DFT results

We ran r2SCAN on ZrY₃P₄ [Cmmm] and found that its formation energy is -1.8 eV/atom.
When Bi₂InMg₂ [P4/mbm] is calculated with r2SCAN+rVV10, the formation energy is -0.1 eV/atom.
When Bi₂Ca₂NaK [P4mm] is calculated with r2SCAN+rVV10, the formation energy is -0.8 eV/atom.
We ran r2SCAN on V₃K₅O₁₀ [P4₁2₁2] and found that its formation energy is -2.5 eV/atom.
We ran r2SCAN on InZrSc₂O [P4/mmm] and found that its formation energy is -1.5 eV/atom.
When La₂Ca₃Si₄ [P2₁/c] is calculated with r2SCAN, the formation energy is -0.7 eV/atom.
We ran r2SCAN on Sn₃VLa [P6₃/mmc] and found that its formation energy is -0.5 eV/atom.
When CaBi2NbO8 [Cmmm] is calculated with r2SCAN, the formation energy is -1.9 eV/atom.